Y2Ni4SnGe3 [P-4m2], neutral Ge interstitial, 30-atom cell | vdW-DF-C09 | density of states within about 0.4 eV of the Fermi energy: 0.541 states/eV per atom
ZrV₂Te₆, bismuth on the tellurium site (next to 2 V and 1 Zr) in a sheet, site fraction 1/18 | GGA-PBEsol (remark: doubtful) | total magnetization of the cell: 4.567 μ_B
beta-mercury tetraborate, neutral vacancy on the mercury sublattice, supercell of 48 atoms | MS0 | total magnetization of the cell: 1.999 μ_B | largest single-site spin moment (m_max): 0.413 μ_B
titanium monosilicide (TiSi) [Cmmm, #65] | r²SCAN | calculated E_gap: 0.00 eV [experiment: TiSi (Pnma): band gap 0 eV (metallic, no gap)]
PtAg3 [R-3m] | GGA-PBEsol | average volume per atom: 16.0 Å³/atom
cadmium indium oxide (CdIn₂O₄) [I4₁/amd, #141], beryllium on the indium site, site fraction 1/8 | r²SCANh | calculated width of the largest electronic gap close to E_F: 1.588 eV | calculated energy of the lowest unoccupied state relative to the highest occupied state: 0.000 eV | total magnetization of the cell: 1 μ_B | largest single-site spin moment (m_max): 0.325 μ_B
VZrCN [R-3m, #166], titanium on the vanadium site, site fraction 1/8 | GGA-PBEsol | density of states within about 0.4 eV of the Fermi energy: 0.422 states/eV per atom
SrMg₂Au₄Al [R-3m, #166], neutral aluminum self-interstitial, 32 atoms per supercell, pure elements as reference | PET-OMat-S (machine-learned potential) | defect formation enthalpy ΔH_f: 0.25 eV
barium metatitanate (BaTiO₃) [C2/c, #15], (010) surface plane, 10.8 Å thin film | SevenNet-0 (machine-learned potential) | γ_surf: 0.52 J m⁻²
Sc₂NiAs, thin film exposing the (010) face, thickness: approx. 9 Å, indexing: ordered cell, substitution: Pt for outermost Ni | GGA-PBEsol | density of states within about 0.2 eV of the Fermi energy: 0.792 states/eV per atom | spin polarisation of the electronic states near the Fermi level: 9.81 % | largest single-site spin moment (m_max): 0.183 μ_B
CaAu₈Al₄ [C2/m, #12], germanium on the aluminum site, site fraction 1/8 | MS1 (remark: doubtful: it includes the strain energy of another functional's geometry) | energy of substitution: 1.36 eV
MnCo₂Ga₄ [P4/mmm, #123], neutral vacancy on the manganese sublattice, 28 atoms per supercell, pure elements as reference | r²SCAN (remark: doubtful) | defect formation enthalpy ΔH_f: 0.74 eV
MgHgI₂ [R-3m, #166], (11-20) surface plane, 6.1 Å thin film | GGA-PBEsol | EA: 2.97 eV
CoPt3 [I4/mmm], Ir substituting for Co, 1 in 8 | r²SCAN | energy of substitution: 0.52 eV
CoGaGe [Pnma, #62], arsenic on the germanium site, with 25% arsenic | r²SCAN | lattice constant a: 7.832 Å | b: 3.991 Å | unit cell dimension c: 5.555 Å | average bond length at the dopant site (10 nearest neighbors): 2.663 Å | volumetric strain based on volume per atom: 0.789 %
Zr₆FeCo₅ [Cmmm, #65], (010) surface plane, 20.0 Å thin film | r²SCAN+rVV10 | work function: 4.05 eV
Rh₄Pt₅ [I4/mmm, #139] | r²SCAN | E_f: -0.02 eV atom⁻¹
PtNiCu₃ [Imm2, #44] | MACE-MPA-0 (machine-learned potential) | lowest zone-center optical phonon frequency (negative if imaginary): 84.32 cm^-1
Ti₂Nb, thin film exposing the (001) face, ~13 Å thick, outermost Ti replaced by Hf | HSE06 | calculated E_gap: 0.00 eV
Sc10Ge3As3 [P-62m] | r²SCAN | lattice constant a: 7.935 Å | unit cell dimension c: 5.814 Å
Hf₆GaP₂ [P-62m, #189], (10-10) surface plane, 18.5 Å thin film | optB88-vdW (remark: doubtful: it includes the strain energy of another functional's geometry) | γ_surf: 1.94 J m⁻²
open-framework elemental silicon (Si24), substitutional chlorine (site 1 of 3), site fraction 1/60 | r²SCAN | lattice constant a: 3.830 Å | b: 10.73 Å | unit cell dimension c: 12.71 Å | average bond length at the dopant site (4 nearest neighbors): 2.910 Å | volumetric strain based on volume per atom: 0.326 %
ZrNbNO₃ [P2₁, #4], indium on the zirconium site, site fraction 1/4 | HSE06 | calculated width of the largest electronic gap close to E_F: 2.006 eV | calculated energy of the lowest unoccupied state relative to the highest occupied state: 2.006 eV | total magnetization of the cell: 1 μ_B | largest single-site spin moment (m_max): 0.680 μ_B
In₃Se₂S₂ [C2/m, #12], (110) surface plane, 11.1 Å thin film | BEEF-vdW | work function: 5.37 eV